First-principles data

Task: estimate the ωB97M-V/SMD//B3LYP-D4 with no outer waters and a literature proton hydration energy result for the dissociation of [In(NH₃)₂(H₂O)₄]³⁺ into [In(NH₃)₂(OH)(H₂O)₃]²⁺ and H⁺ in water (remark: this method missed its lab check; the method's mean absolute error on like measurements is 4.1 log units).
Answer: pKa at 25 °C -0.2 and standard Gibbs energy of reaction at 25 °C -1.4 kJ/mol

Task: estimate the PBE0-D3(BJ)/SMD//B3LYP-D4 with no outer waters and a literature proton hydration energy result for the reaction [Ni(C₅H₇O₂)(H₂O)₄]⁺(aq) ⇌ [Ni(C₅H₇O₂)(OH)(H₂O)₃](aq) + H⁺(aq) (ligand, in any protonation state: acetylacetonate) (remark: the same calculation in ωB97M-V/SMD missed its lab check; the method's mean absolute error on like measurements is 4.1 log units).
Answer: pKa at 25 °C 15.1

Q: What does ωB97M-V/SMD//B3LYP-D4 with 12 explicit outer waters give for the loss of H⁺ from C₃H₇NO₂ to give C₃H₆NO₂⁻ in water (ligand, in any protonation state: β-alaninate) (remark: the method's mean absolute error on like measurements is 1.1 log units)?
A: The pKa at 25 °C is 9.6 and the standard Gibbs energy of reaction at 25 °C is 54.7 kJ/mol.

Task: estimate the r2SCAN-D4/SMD//B3LYP-D4 with no outer waters and a literature proton hydration energy result for the aqueous equilibrium [Fe(C3H3O4)(H2O)5]²⁺ ⇌ [Fe(C3H2O4)(H2O)4]⁺ + H2O + H⁺ (ligand, in any protonation state: malonate) (remark: the same calculation in ωB97M-V/SMD missed its lab check; the method's mean absolute error on like measurements is 4.0 log units).
Answer: pKa at 25 °C -5.9

Q: What does ωB97M-V/SMD//B3LYP-D4 with no outer waters and a literature proton hydration energy give for the aqueous equilibrium [GeF2(OH)2(H2O)2] ⇌ [GeF2(OH)3]⁻ + H2O + H⁺ (remark: this method missed its lab check; the method's mean absolute error on like measurements is 4.1 log units)?
A: The pKa at 25 °C is -6.1 and the standard Gibbs energy of reaction at 25 °C is -35.1 kJ/mol.

Task: estimate the ωB97M-V/SMD//B3LYP-D4 with 12 explicit outer waters plus a DLPNO-CCSD(T) correction found without them result for the aqueous equilibrium [AlF(H2O)5]²⁺ ⇌ [AlF(OH)(H2O)4]⁺ + H⁺ (remark: the same calculation in ωB97M-V/SMD missed its lab check; the method's mean absolute error on like measurements is 1.9 log units).
Answer: pKa at 25 °C 5.6

Q: What does ωB97M-V/SMD//B3LYP-D4 with 12 explicit outer waters plus a DLPNO-CCSD(T) correction found without them give for the reaction [Ir(OH)₂(H₂O)₄]⁺(aq) ⇌ [Ir(OH)₃(H₂O)₃](aq) + H⁺(aq) (remark: the same calculation in ωB97M-V/SMD missed its lab check; the method's mean absolute error on like measurements is 1.9 log units)?
A: The pKa at 25 °C is 5.5.

Task: estimate the PBE0-D3(BJ)/SMD//B3LYP-D4 with 12 explicit outer waters result for the aqueous equilibrium [YF4(H2O)3]⁻ ⇌ [YF4(OH)(H2O)]²⁻ + H2O + H⁺ (remark: the same calculation in ωB97M-V/SMD missed its lab check; the method's mean absolute error on like measurements is 2.2 log units).
Answer: pKa at 25 °C 7.4

Task: estimate the ωB97M-V/SMD//B3LYP-D4 with no outer waters and a literature proton hydration energy result for the protolytic equilibrium [MoF(OH)₃(H₂O)₂] ⇌ [MoF(OH)₄(H₂O)]⁻ + H⁺ in aqueous medium (remark: this method missed its lab check; the method's mean absolute error on like measurements is 4.1 log units).
Answer: pKa at 25 °C 5.9 and standard Gibbs energy of reaction at 25 °C 33.5 kJ/mol

Q: What does LC-ωPBE-D3(BJ)/SMD//B3LYP-D4 with no outer waters and a literature proton hydration energy give for the reaction [Fe(C₂H₃O₂)(H₂O)₅]²⁺ ⇌ [Fe(C₂H₃O₂)(OH)(H₂O)₄]⁺ + H⁺ in aqueous solution (ligand, in any protonation state: acetate) (remark: the same calculation in ωB97M-V/SMD missed its lab check; the method's mean absolute error on like measurements is 4.1 log units)?
A: The pKa at 25 °C is -0.7.

Q: What does ωB97M-V/SMD//B3LYP-D4 with no outer waters and a literature proton hydration energy give for the reaction [Pt(H₂O)₄]²⁺ ⇌ [Pt(OH)(H₂O)₃]⁺ + H⁺ in aqueous solution (remark: this method missed its lab check; the method's mean absolute error on like measurements is 4.1 log units)?
A: The pKa at 25 °C is -2.8 and the standard Gibbs energy of reaction at 25 °C is -15.9 kJ/mol.

Task: estimate the PBE0-D3(BJ)/SMD//B3LYP-D4 with no outer waters and a literature proton hydration energy result for the reaction [Ru(C₂H₆O₇P₂)(H₂O)₄]⁺(aq) ⇌ [Ru(C₂H₅O₇P₂)(H₂O)₄](aq) + H⁺(aq) (ligand, in any protonation state: 1-hydroxyethane-1,1-diphosphonate) (remark: the same calculation in ωB97M-V/SMD missed its lab check; the method's mean absolute error on like measurements is 4.1 log units).
Answer: pKa at 25 °C 1.2

Q: What does LC-ωPBE-D3(BJ)/SMD//B3LYP-D4 with no outer waters and a literature proton hydration energy give for the loss of H⁺ from the C₃H₅N₂⁺ cation to give neutral C₃H₄N₂ in water (ligand, in any protonation state: imidazole) (remark: the same calculation in ωB97M-V/SMD missed its lab check; the method's mean absolute error on like measurements is 3.8 log units)?
A: The pKa at 25 °C is 7.9.

Q: What does LC-ωPBE-D3(BJ)/SMD//B3LYP-D4 with no outer waters and a literature proton hydration energy give for the aqueous equilibrium [Co(HO2)(H2O)5]⁺ ⇌ [Co(HO2)(OH)(H2O)4] + H⁺ (ligand, in any protonation state: peroxide) (remark: the same calculation in ωB97M-V/SMD missed its lab check; the method's mean absolute error on like measurements is 4.1 log units)?
A: The pKa at 25 °C is 12.9.

Q: What does LC-ωPBE-D3(BJ)/SMD//B3LYP-D4 with no outer waters and a literature proton hydration energy give for the dissociation of [Al(NH₂OH)(H₂O)₅]³⁺ into [Al(NH₂OH)(OH)(H₂O)₄]²⁺ and H⁺ in water (ligand, in any protonation state: hydroxylamine) (remark: the same calculation in ωB97M-V/SMD missed its lab check; the method's mean absolute error on like measurements is 4.1 log units)?
A: The pKa at 25 °C is -1.1.

Task: estimate the LC-ωPBE-D3(BJ)/SMD//B3LYP-D4 with no outer waters and a literature proton hydration energy result for the aqueous equilibrium [VOF2(HF)(H2O)2]⁺ ⇌ [VOF3(H2O)2] + H⁺ (remark: the same calculation in ωB97M-V/SMD missed its lab check; the method's mean absolute error on like measurements is 4.1 log units).
Answer: pKa at 25 °C -17.6

Task: estimate the ωB97M-V/SMD//B3LYP-D4 with 12 explicit outer waters plus a DLPNO-CCSD(T) correction found without them result for the aqueous equilibrium [Cu(C2H4NO2)(H2O)] ⇌ [Cu(C2H4NO2)(OH)]⁻ + H⁺ (ligand, in any protonation state: glycinate) (remark: the same calculation in ωB97M-V/SMD missed its lab check; the method's mean absolute error on like measurements is 1.9 log units).
Answer: pKa at 25 °C 7.7

Q: What does DLPNO-CCSD(T)/CBS//B3LYP-D4 plus ωB97M-V/SMD solvation with no outer waters and a literature proton hydration energy give for the reaction [Ru(C₃H₄N₂)(H₂O)₅]²⁺ ⇌ [Ru(C₃H₄N₂)(OH)(H₂O)₄]⁺ + H⁺ in aqueous solution (ligand, in any protonation state: imidazole) (remark: the same calculation in ωB97M-V/SMD missed its lab check; the method's mean absolute error on like measurements is 4.4 log units)?
A: The pKa at 25 °C is 10.5.

Task: estimate the ωB97M-V/C-PCM//B3LYP-D4 with no outer waters and a literature proton hydration energy result for the reaction [W(OH)₃(H₂O)₃]⁺(aq) ⇌ [W(OH)₄(H₂O)₂](aq) + H⁺(aq) (remark: the same calculation in ωB97M-V/SMD missed its lab check).
Answer: pKa at 25 °C -0.4

Task: estimate the r2SCAN-D4/SMD//B3LYP-D4 with 12 explicit outer waters result for the dissociation of [Pb(H₂O)₆]²⁺ into [Pb(OH)(H₂O)₄]⁺, H₂O and H⁺ in water (remark: the same calculation in ωB97M-V/SMD missed its lab check; the method's mean absolute error on like measurements is 2.6 log units).
Answer: pKa at 25 °C 3.7

Task: estimate the PBE0-D3(BJ)/SMD//B3LYP-D4 with 12 explicit outer waters result for the reaction [Au(OH)₂(H₂O)₂]⁺(aq) ⇌ [Au(OH)₃(H₂O)](aq) + H⁺(aq) (remark: the same calculation in ωB97M-V/SMD missed its lab check; the method's mean absolute error on like measurements is 2.2 log units).
Answer: pKa at 25 °C 1.5

Q: What does ωB97M-V/SMD//B3LYP-D4 with 12 explicit outer waters plus a DLPNO-CCSD(T) correction found without them give for the loss of H⁺ from C₂H₅NO₂ to give C₂H₄NO₂⁻ in water (ligand, in any protonation state: acetohydroxamate) (remark: the method's mean absolute error on like measurements is 1.0 log units)?
A: The pKa at 25 °C is 7.7.

Task: estimate the LC-ωPBE-D3(BJ)/SMD//B3LYP-D4 with no outer waters and a literature proton hydration energy result for the protolytic equilibrium [Co(SO₄)(H₂O)₅] ⇌ [Co(SO₄)(OH)(H₂O)₄]⁻ + H⁺ in aqueous medium (ligand, in any protonation state: sulfate) (remark: the same calculation in ωB97M-V/SMD missed its lab check; the method's mean absolute error on like measurements is 4.1 log units).
Answer: pKa at 25 °C 13.3

Task: estimate the PBE0-D3(BJ)/SMD//B3LYP-D4 with 12 explicit outer waters result for the aqueous equilibrium [Ni(OH)3(H2O)3]⁻ ⇌ [Ni(OH)4(H2O)]²⁻ + H2O + H⁺ (remark: the same calculation in ωB97M-V/SMD missed its lab check; the method's mean absolute error on like measurements is 2.2 log units).
Answer: pKa at 25 °C 13.1

Task: estimate the LC-ωPBE-D3(BJ)/SMD//B3LYP-D4 with no outer waters and a literature proton hydration energy result for the aqueous equilibrium [MoO2(OH)2(H2O)] ⇌ [MoO3(OH)]⁻ + H2O + H⁺ (remark: the same calculation in ωB97M-V/SMD missed its lab check; the method's mean absolute error on like measurements is 4.1 log units).
Answer: pKa at 25 °C -0.4

Q: What does ωB97M-V/SMD//B3LYP-D4 with 12 explicit outer waters give for the aqueous equilibrium [GeF3(OH)(H2O)2] ⇌ [GeF3(OH)2]⁻ + H2O + H⁺ (remark: this method missed its lab check; the method's mean absolute error on like measurements is 1.6 log units)?
A: The pKa at 25 °C is 4.4 and the standard Gibbs energy of reaction at 25 °C is 25.0 kJ/mol.

Q: What does PBE0-D3(BJ)/SMD//B3LYP-D4 with 12 explicit outer waters give for the aqueous deprotonation reaction [Cu(NH₂OH)(H₂O)₃]⁺ → [Cu(NH₂OH)(OH)] + H⁺ + 2 H₂O (ligand, in any protonation state: hydroxylamine) (remark: the same calculation in ωB97M-V/SMD missed its lab check; the method's mean absolute error on like measurements is 2.2 log units)?
A: The pKa at 25 °C is 6.6.

Task: estimate the PBE0-D3(BJ)/SMD//B3LYP-D4 with 12 explicit outer waters result for the reaction [Ru(OH)(H₂O)₅]⁺(aq) ⇌ [Ru(OH)₂(H₂O)₄](aq) + H⁺(aq) (remark: the same calculation in ωB97M-V/SMD missed its lab check; the method's mean absolute error on like measurements is 2.2 log units).
Answer: pKa at 25 °C 8.6

Task: estimate the ωB97M-V/SMD//B3LYP-D4 with 12 explicit outer waters result for the aqueous equilibrium C2H10N2²⁺ ⇌ C2H9N2⁺ + H⁺ (ligand, in any protonation state: ethylenediamine) (remark: the method's mean absolute error on like measurements is 1.1 log units; a structure keeps a stray imaginary mode).
Answer: pKa at 25 °C 7.8 and standard Gibbs energy of reaction at 25 °C 44.2 kJ/mol

Task: estimate the PBE0-D3(BJ)/SMD//B3LYP-D4 with no outer waters and a literature proton hydration energy result for the conversion of [Zn(OH)₂(H₂O)₃] to [Zn(OH)₃(H₂O)]⁻ in water by H⁺ dissociation coupled with H₂O elimination (remark: the same calculation in ωB97M-V/SMD missed its lab check; the method's mean absolute error on like measurements is 4.1 log units).
Answer: pKa at 25 °C 10.8

Task: estimate the ωB97M-V/SMD//B3LYP-D4 with no outer waters and a literature proton hydration energy result for the aqueous equilibrium [TiO(C2H2O4)(H2O)4]²⁺ ⇌ [Ti(C2O4)(OH)(H2O)3]⁺ + H2O + H⁺ (ligand, in any protonation state: oxalate) (remark: this method missed its lab check; the method's mean absolute error on like measurements is 4.1 log units).
Answer: pKa at 25 °C -12.4 and standard Gibbs energy of reaction at 25 °C -70.6 kJ/mol

Task: estimate the PBE0-D3(BJ)/SMD//B3LYP-D4 with no outer waters and a literature proton hydration energy result for the reaction [AuCl₂(H₂O)₂]⁺(aq) ⇌ [AuCl₂(OH)(H₂O)](aq) + H⁺(aq) (remark: the same calculation in ωB97M-V/SMD missed its lab check; the method's mean absolute error on like measurements is 4.1 log units).
Answer: pKa at 25 °C -6.2